Simulation summary

* MoCl5 adsorbed on bare Mo(110), coverage 0.89 per nm², intact: vdW-DF2 (remark: at best metastable, as a reacted form is lower in r2SCAN+rVV10) min d(Mo–Mo) (adsorbate–substrate) 2.63 Å